DFT results

Si–Si bond rupture in aqueous medium with OH⁻ as the etching species (silicon represented by the cluster Si(SiH$_{3}$)$_{2}$(OH)–SiH$_{3}$), 4 additional explicit water molecules, 1 M etchant, associative mechanism / r²SCAN-D4/SMD//B3LYP-D4 (remark: this method missed its lab check) / ΔG(separated reactants → reactant complex) at 25 °C -21.0 kJ/mol / first transition-state free energy with respect to infinitely separated reactants (silicon–oxygen bond formation and hydrogen transfer, 25 °C) 23.7 kJ/mol / relative free energy ΔG of the adduct IM1 at 25 °C (separated reactants taken as zero) 10.3 kJ/mol / Gibbs free energy of TS2 (Si–Si bond cleavage) relative to the separated reactants at 25 °C 35.5 kJ/mol / ΔG of the second intermediate vs. separated reactants (bond broken, new group bound to the center, 25 °C) 4.4 kJ/mol / Gibbs free energy of TS3 (H transfer) relative to the separated reactants at 25 °C -2.2 kJ/mol
aqueous hydrolysis by water of the Sn-O bond in the tin silicate cluster model SnF$_{3}$-OSi(OH)$_{3}$, hydrolysis in pure water, 3 additional explicit water molecules / ωB97M-V/SMD//B3LYP-D4 (remark: this method missed its lab check; includes the metal's uptake of water; the metal may hold too few waters; forms with a further bridge, which can be much lower, were left out) / ΔG(separated reactants → reactant complex) at 25 °C -130.6 kJ/mol / ΔG(separated reactants → TS) at 25 °C for Sn–O rupture -69.3 kJ/mol / ΔG of the product complex vs. separated reactants (25 °C) -111.4 kJ/mol